Calculated properties

r²SCAN+SOC run on MoTa6 (I4/mmm), (001)-oriented surface, 11.5 Å thick film finished: work function = 3.8 eV
revTPSS run on ordered PbS0.25Se0.5Te0.25 (R3m), (11-20)-oriented surface, 10.8 Å thick film finished: computed band gap = 0.8 eV
PBEsol run on InNb2Ru3 (P4/mmm) finished: bulk modulus = 221 GPa
r2SCAN run on CoCr6Ru (Pm-3) finished: volume = 12 Å³ per atom
HSE06 run on CrMo4W4 (Fmmm), (010)-oriented surface, 4.7 Å thick film finished: computed band gap = 0.0 eV
r²SCAN+D3(BJ)-ATM run on YScO2 (R-3m), (11-20) surface, 10.6 Å film finished: work function = 2.5 eV
HSE06 run on BaScAgS2Se (Cmcm), (110) surface, 7.7 Å film finished: mean distance to the nearest neighbour = 2.615 Å, distance between the film's outermost nuclei = 7.548 Å, shortest distance between two atoms = 2.461 Å
MACE-MPA-0 (machine-learned potential) run on In5N6Sc (Pmm2) finished: energy of formation = -0.2 eV per atom